1. a-InGaZnO4, O atom (bonded to 1 In and 2 Ga; 2.42 Å from the defect) at an O vacancy (charge 0; the missing O was bonded to 3 In and 1 Ga; nearest metals In at 1.5 Å, In at 2.1 Å, Ga at 2.5 Å, In at 2.8 Å and Ga at 3.5 Å): HSE06 on r2SCAN geometries (remark: such values missed their lab check; a learned potential made the glass) quadrupole coupling C_Q of ¹⁷O -3.83 MHz